Simulation summary

Crystal, System, Theory, Remark, Initial-state O 1s binding-energy shift (relative to its element's mean in the defect-free film) [eV], Initial-state O 1s binding-energy shift (relative to the same atom without the defect) [eV]
amorphous InGaZnO4 of low density (4.75 g/cm³), "O atom (of a hydroxyl; neighbours In at 2.18 Å (which has 5 O), In at 2.20 Å (6 O); H at 0.970 Å; 0.97 Å from the defect) at interstitial H (charge +1; as a hydroxyl; nearest metals In at 2.6 Å, In at 2.6 Å, Ga at 2.8 Å, Zn at 3.4 Å and In at 3.5 Å)", DFT (r2SCAN), "not checked against measurements; a learned potential made the glass; without the cell's charged background, about 0.2 eV higher per unit of positive charge; with the core hole its sign may differ", 0.80, 0.97
amorphous indium gallium zinc oxide with an atomic ratio of In:Ga:Zn = 3:1:2, "O atom (bonded to 1 In, 1 Ga and 1 Zn; 3.92 Å from the defect) at an O vacancy holding one H (charge -1; as H on metal; the missing O was bonded to 3 In; nearest metals In at 1.5 Å, In at 2.2 Å, Ga at 2.5 Å, In at 2.7 Å and In at 3.5 Å)", DFT (r2SCAN), "not checked against measurements; a learned potential made the glass; it may ionize in a larger cell; metals trap two of the electrons, and in HSE06 such forms are almost never as stable as charge +1; includes a lasting rearrangement of the glass; without the cell's charged background, about 0.2 eV higher per unit of positive charge; with the core hole its sign may differ", 0.00, -0.08
amorphous indium gallium zinc oxide with an atomic ratio of In:Ga:Zn = 1:2:1, "O atom (bonded to 2 Ga; to 3 Ga and 1 Zn without the defect; 3.93 Å from the defect) at an O vacancy (charge +2; the missing O was bonded to 3 Ga; nearest metals Ga at 2.0 Å, Ga at 2.1 Å, Ga at 2.2 Å, Zn at 2.7 Å and Zn at 3.1 Å)", DFT (r2SCAN), "not checked against measurements; a learned potential made the glass; without the cell's charged background, about 0.2 eV higher per unit of positive charge; with the core hole its sign may differ", -0.35, -0.13
amorphous Ga2O3, "O atom (bonded to 4 Ga; to 3 Ga without the defect; 2.76 Å from the defect) at an O vacancy (charge +2; the missing O was bonded to 3 Ga; nearest metals Ga at 1.7 Å, Ga at 2.0 Å, Ga at 2.0 Å, Ga at 3.0 Å and Ga at 3.5 Å)", DFT (r2SCAN), "not checked against measurements; a learned potential made the glass; includes a lasting rearrangement of the glass; without the cell's charged background, about 0.2 eV higher per unit of positive charge; with the core hole its sign may differ", 0.02, 0.18